{"compound": "Mg2BC", "space_group": "P63/mmc, hexagonal", "method": "r2SCAN+rVV10, from the optical spectrum", "plasma frequency of the conduction electrons [eV]": 7.42}
{"compound": "Y4Sn3Si", "space_group": "Amm2, orthorhombic", "method": "r2SCAN", "enthalpy of formation [eV atom⁻¹]": -0.83}
{"compound": "Ba5CdC12O12N12", "space_group": "R-3, rhombohedral", "method": "HSE06", "computed smallest valence-to-conduction band separation at the same k-point [eV]": 5.73}
{"compound": "ScNi2Zn", "space_group": "Fm-3m", "method": "r2SCAN, for the best-conducting or the mean polarisation", "energy of the first plasmon for the polarisation of highest conductivity or averaged over polarisations [eV]": 6.41}
{"compound": "Ba3O2(O2)", "space_group": "I4/mmm, tetragonal", "method": "r2SCAN", "remark": "or more", "largest principal effective mass of holes [mₑ]": 50}
{"compound": "Ag2GaSe2I", "space_group": "Cc, monoclinic", "method": "r2SCAN+rVV10, averaged at 300 K", "mean hole effective mass m_h* [mₑ]": 0.69}
{"compound": "VNiSn", "space_group": "P63/mmc, hexagonal", "method": "r2SCAN", "average volume per atom [Å³ per atom]": 15.2}
{"compound": "Tl4SnS3", "space_group": "P4/ncc, tetragonal", "method": "r2SCAN+rVV10", "magnetic moment per atom [μB/atom]": 0.00}
{"compound": "Li4ZnO3", "space_group": "I-4m2, tetragonal", "method": "r2SCAN+D4", "enthalpy of formation [eV atom⁻¹]": -1.90}
{"compound": "SrCd2As2", "space_group": "P-3m1", "method": "r2SCAN+rVV10", "static relative permittivity": 19.2}
{"compound": "Cs2AgGaF6", "space_group": "Fm-3m, cubic", "method": "r2SCAN", "ε_inf": 2.52, "min ω_opt(Γ) [cm^-1]": 77, "highest zone-centre vibrational frequency including the LO shift [cm^-1]": 513}
{"compound": "BaSmNi2O6", "space_group": "P4/mmm, tetragonal", "method": "r2SCAN", "remark": "4f moments left out", "largest atomic magnetic moment [μ_B]": 0.73, "saturation magnetic polarisation J_s [T]": 0.10, "Fermi-level spin polarization magnitude [%]": 89, "E(lowest non-FM order) − E(FM) [meV per magnetic atom]": 34}
{"compound": "BS", "space_group": "Pnnm, orthorhombic", "method": "r2SCAN+rVV10", "density [g/cm3]": 2.77, "energy relative to competing phases [meV/atom]": 149, "energy of cohesion [eV atom⁻¹]": 5.03}
{"compound": "Ra2MoO5", "space_group": "Pna21, orthorhombic", "method": "HSE06", "magnetic moment per atom [μB/atom]": 0.00}
{"compound": "RbGaBr3", "space_group": "P21/c", "method": "HSE06", "computed band gap [eV]": 4.35}
{"compound": "RbAuP", "space_group": "C2/m", "method": "r2SCAN, of the electrons alone, at long wavelengths", "birefringence": 0.857, "optical refractive index": 2.821}